| compound | system | theory | remark | quadrupole coupling eQVzz/h of ²⁵Mg [MHz] | field-gradient asymmetry η | net spin on the atom (in its Voronoi cell) [electrons] | net s spin on the atom (in its PAW sphere) [electrons] | net p spin on the atom (in its PAW sphere) [electrons] | net d spin on the atom (in its PAW sphere) [electrons] |
|---|---|---|---|---|---|---|---|---|---|
| rock salt MgO | V(Mg)-H(i) associate, charge 0, spin 1/2, about C4v symmetry, nucleus: Mg with 6 O at 2.01 to 2.23 Å, 2.23 Å from the atom with the most spin | HSE06 | HSE06, which gave the structure, may spread the hole too far | 6.35 | 0.00 | 0.008 | -0.002 | 0.001 | 0.003 |